{"compound": "Ni2Pd2GeSi3", "space_group": "Pm, #6", "system": "-1.5% (001) biaxial strain", "method": "PET-OMat-S (machine-learned potential)", "energy relative to the unstrained cell [meV/atom]": 4.150, "mean in-plane stress, positive in tension [GPa]": -3.097}